{"compound": "Cr2Co", "space_group": "Fd-3m", "system": "-0.5% biaxial strain in the (111) plane", "method": "mBEEF", "cell volume per atom [Å3/atom]": 10.8}
{"compound": "TaVPt2", "space_group": "Fmmm", "method": "DFT-PBEsol", "cell volume per atom [Å3/atom]": 14.8}
{"compound": "CaAg2SiSe2S2", "space_group": "C2", "method": "HISS", "conduction-band effective mass [m_e]": 0.24}
{"compound": "Ca6Mg3AgAu2", "space_group": "Cmmm", "method": "DFT-r2SCAN", "aggregate compressional wave velocity VP [km s⁻¹]": 3.665, "polycrystalline transverse sound velocity [km s⁻¹]": 1.994, "Debye temperature derived from elastic moduli [K]": 219.7}